F6 Pb4 Te1 [R-3m, No. 166] by r2SCAN+rVV10 => density 8.06 g/cm³, energy above competing phases 56 meV/atom, cohesive energy 3.99 eV/atom